Simulation summary

Ni₃TeO₆ (R3, No. 146); optB88-vdW; net magnetic moment μ 0.20 μ_B/atom